First-principles data

Q: What does r²SCAN give for orthorhombic barium hafnium titanium oxide Ba₃HfTi₂O₉ (Amm2, No. 38) (under biaxial strain of -1.5% in the (010) plane)?
A: The longest Hf bond length in the first coordination shell is 2.073 Å and the relative change in the (010) interplanar spacing is 0.809 %.

Task: estimate the r²SCAN result for cubic cesium rubidium copper fluoride Cs₂RbCuF₆ (Fm3̄m, No. 225).
Answer: highest spin moment of any atom 1.154 μB

Q: What does vdW-DF-C09 give for cubic intermetallic MnAl₁₂ (Im3̄, No. 204)?
A: The average DOS within approximately ±0.4 eV of the Fermi level is 0.290 states/eV per atom.

Q: What does r²SCAN give for hexagonal intermetallic NbZnGa (P6₃/mmc, No. 194)?
A: The density is 8.145 g/cm^3, the avg. NN distance r_NN is 2.574 Å, the unit cell dimension a is 4.208 Å, the c-axis length is 6.063 Å and the average of the 14 shortest interatomic distances from the Nb site is 2.888 Å.

Q: What does GGA-PBEsol give for Y4Zn3Ga (R-3m) (at 2 GPa)?
A: The V/N is 21.3 Å^3/atom.

Q: What does PET-OMat-S (machine-learned potential) give for Sr4MgZn3Ge4 (C2/m)?
A: The formation energy from the elements is -0.50 eV atom⁻¹.

Q: What does GGA-PBEsol give for rhombohedral Co₃AsO₈ (R3̄m, No. 166)?
A: The V/N is 10.3 Å^3/atom.

Q: What does rVV10 give for tetragonal intermetallic Zr₄Ti₄ZnAg₃ (I4mm, No. 107)?
A: The formation energy from the elements is -0.07 eV atom⁻¹.

Task: estimate the HSE result for tetragonal intermetallic CrCuAl (I4mm, No. 107) (remark: not the ground state; doubtful: it includes the strain energy of another functional's geometry).
Answer: formation energy from the elements 0.43 eV atom⁻¹

Task: estimate the SevenNet-0 (machine-learned potential) result for orthorhombic intermetallic Mo₄Ni (Fmmm, No. 69).
Answer: lowest ω_opt(Γ) (< 0 if imaginary) 47.82 cm-1

Q: What does GGA-PBEsol give for monoclinic intermetallic Y₂Ni₆AlTl₃ (C2/m, No. 12)?
A: The V/N is 16.7 Å^3/atom.

Task: estimate the evGW0@r2SCAN result for monoclinic Pb₂H₂Cl₄ (P2₁/c, No. 14).
Answer: calculated energy band gap 2.21 eV

Q: What does GGA-PBEsol give for triclinic intermetallic Co₂PdPtNi₅ (P1̄, No. 2) (P1̄ ordered phase, 0% dissimilar pairs) (remark: doubtful: it relaxed to a cell whose proportions differ from the given one's by over 8%)?
A: The V/N is 11.5 Å^3/atom.

Q: What does GGA-PBEsol give for cubic intermetallic Cr₃Sn (Pm3̄n, No. 223)?
A: The V/N is 13.2 Å^3/atom.

Task: estimate the DD-RSH-CAM result for rhombohedral ScOF (R3̄m, No. 166).
Answer: calculated energy band gap 8.24 eV

Task: estimate the GGA-PBEsol result for cubic hafnium oxide Hf₄O (Pm3̄m, No. 221).
Answer: bulk elastic modulus 153 GPa

Task: estimate the evGW0@r2SCAN result for monoclinic yttrium gallium indium nitride Y₄GaInN₆ (C2/m, No. 12).
Answer: calculated energy band gap 1.92 eV

Task: estimate the HSE result for rhombohedral In₄Ga₃As₆Sb (R3m, No. 160) (remark: doubtful: it includes the strain energy of another functional's geometry).
Answer: formation energy from the elements -0.35 eV atom⁻¹

Task: estimate the r²SCAN result for tetragonal intermetallic Fe₂CoPdNi₄ (P4/mmm, No. 123) (fixed Fe₂PtPdNi₄ cell).
Answer: calculated energy band gap 0.00 eV

Task: estimate the RPA@r2SCAN result for rhombohedral palladium selenide Pd₆Se (R3̄m, No. 166).
Answer: formation energy from the elements -0.06 eV atom⁻¹

Task: estimate the LDA result for tetragonal Li₄OBr₂ (I4/mmm, No. 139) (under biaxial strain of +2% in the (110) plane).
Answer: calculated direct gap E_g,dir 4.440 eV

Task: estimate the PBE+U result for orthorhombic europium cobalt germanide Eu₂Co₃Ge₅ (Ibam, No. 72).
Answer: V/N 17.4 Å^3/atom

Task: estimate the r²SCAN result for V4FeSe4 (I4/m) (remark: doubtful).
Answer: formation energy from the elements -0.66 eV atom⁻¹

Task: estimate the HSE result for WCu3 (Pmmn) (on the lattice of WNi3).
Answer: average DOS within approximately ±0.4 eV of the Fermi level 0.473 states/eV per atom